rutile-type SiO2, under 6 GPa / BKS (force field) / enthalpy relative to the I4/mmm structure -523.3 meV/atom